## Cu2SiO3 (No. 44)
GW (G₀W₀@r2SCAN) results
QP weight at the VBM: 0.67
Z(CBM): 0.75

## BaSr5In6 (Cmmm)
r2SCAN results
average partial charge on barium by Bader partitioning: 1.09 e
average partial charge on strontium by Bader partitioning: 1.28 e
average partial charge on indium by Bader partitioning: -1.25 e

## Pd3Cu2As (No. 65)
r2SCAN results
resistivity × MFP, worst axis: 17.9 ×10⁻¹⁶ Ω m²

## ZrPd5In4 (No. 123)
r2SCAN results
first-neighbor distance r(Zr–Pd): 2.81 Å
first-neighbor distance r(Pd–In): 2.83 Å